First-principles data

Li3AgF4 (Pm-3m) by DFT-PBEsol (remark: doubtful: the cell and its end members may not have kept one structure) => energy of mixing ΔE_mix (reference states: LiF and AgF, both in space group Fm-3m) 203.9 meV atom⁻¹